Computed values

r2SCAN+rVV10 run on melt-quenched amorphous Te₀.₆₆Ge₀.₂₃Se₀.₁₁ (remark: a learned potential made the glass) finished: harmonic specific heat at 500 K = 0.225 J g⁻¹ K⁻¹, harmonic specific heat at 600 K = 0.226 J g⁻¹ K⁻¹
r²SCAN run on a-Co₀.₇₃B₀.₁₆Hf₀.₀₆Si₀.₀₅ (remark: a learned potential made the glass) finished: harmonic specific heat at 100 K = 0.205 J g⁻¹ K⁻¹, harmonic specific heat at 150 K = 0.285 J g⁻¹ K⁻¹, harmonic specific heat at 200 K = 0.332 J g⁻¹ K⁻¹, harmonic specific heat at 250 K = 0.362 J g⁻¹ K⁻¹, harmonic specific heat at room temperature = 0.381 J g⁻¹ K⁻¹, harmonic specific heat at 400 K = 0.404 J g⁻¹ K⁻¹
r²SCAN run on amorphous Zr45Si29Ti20Mo6 (remark: a learned potential made the glass) finished: harmonic specific heat at 500 K = 0.374 J g⁻¹ K⁻¹, harmonic specific heat at 600 K = 0.378 J g⁻¹ K⁻¹
r2SCAN+rVV10 run on melt-quenched amorphous Se₀.₄₄Ga₀.₂₈Ge₀.₂₈ (remark: a learned potential made the glass) finished: harmonic specific heat at 500 K = 0.328 J g⁻¹ K⁻¹, harmonic specific heat at 600 K = 0.330 J g⁻¹ K⁻¹